Fe8Pt [I4/mmm], (301) surface by r2SCAN meta-GGA => electron work function 4.85 eV
cubic dititanium carbide by r2SCAN meta-GGA => net magnetic moment μ 0.00 Bohr magnetons per atom
Fe3Ir8 [C2/m, no. 12], (31-2) slab by r2SCAN meta-GGA => E_surf 2.34 J m⁻²
NbV2O6 [P42/mnm] by r2SCAN meta-GGA => rigidity modulus 109 GPa, Young's modulus 283 GPa
Mg2Al2Te2Se3 [P-3m1, no. 164] by r2SCAN meta-GGA => V/N 26.7 Å³ per atom
Ti5P3 [P63/mcm, no. 193], (10-10) slab by r2SCAN meta-GGA => E_surf 1.72 J m⁻²
Zr4Ti3 [P-6, no. 174] by r2SCAN meta-GGA => net magnetic moment μ 0.03 Bohr magnetons per atom
Sr2(O2)F2 [C2/m] by TASK => theoretical difference between the minimum direct gap and the fundamental gap with the TASK functional 0.22 eV